Crystal  Symmetry  Case  Functional  Remark  Result
Co3IrNi2  P2/m  -  r²SCAN  -  density of states within about 0.2 eV of the Fermi level 0.993 states/eV per atom; spin polarisation near the Fermi level -56.80 %; shear modulus (Hill average) 78.59 GPa; Young's modulus (Hill average) 210.0 GPa; largest spin moment on one atom 2.022 μB; Poisson's ratio (Hill average) 0.336
BaSrInVO6  F-43m  -  HSE06+BSE  -  binding energy of the lowest direct exciton 0.959 eV; energy of the lowest bright exciton 2.826 eV
HfMo3N4  C2/m  -  r²SCAN  -  shortest distance from Hf to its first shell of neighbours 2.220 Å; longest distance from Hf to its first shell of neighbours 2.242 Å
CaCdNb<sub>4</sub>O<sub>12</sub>  C2/m, #12  -0.5% uniaxial strain along [010]  HSE06  -  calculated band gap 4.87 eV
Bi<sub>4</sub>Si<sub>3</sub>  P-43m, #215  -  PBEsol  -  volume 30.5 Å³ per atom
SSe<sub>2</sub>Y<sub>2</sub>  R3m, #160  -  r2SCAN+D3(BJ)  -  elastic constant C13 13.13 GPa; elastic constant C33 36.44 GPa; elastic constant C44 7.63 GPa; Poisson's ratio (Hill average) 0.278
CoMn<sub>6</sub>Ni  P-6m2, #187  -  v2-sregTM  doubtful  net magnetic moment 0.11 μB per atom
ScInN2  R-3m  -  PET-MAD-S 1.6 (machine-learned potential)  -  elastic constant C44 90.08 GPa; Poisson's ratio (Hill average) 0.253; longitudinal speed of sound in a polycrystal 7.271 km/s; transverse speed of sound in a polycrystal 4.180 km/s; elastic Debye temperature 605.3 K
C<sub>6</sub>Cl<sub>8</sub>O<sub>4</sub>  P-1, #2  at 3 GPa  LDA  -  hole mass (harmonic mean over directions) 2.615 m_e
MgPb<sub>4</sub>S<sub>5</sub>  R-3m, #166  -  HSE06  -  volume 24.7 Å³ per atom
IrMgRuSn  F-43m, #216  -  HSE06  -  density of states within about 0.2 eV of the Fermi level 0.216 states/eV per atom; mean Fermi velocity 11.24 10⁵ m/s
Mn<sub>3</sub>Nb<sub>2</sub>Ti  P4/mmm, #123  +2.4% uniaxial strain along [001]  r²SCAN  -  density of states within about 0.2 eV of the Fermi level 0.527 states/eV per atom; spin polarisation near the Fermi level -46.57 %; largest spin moment on one atom 0.655 μB; energy relative to the unstrained cell 8.043 meV/atom; uniaxial stress, positive in tension 7.553 GPa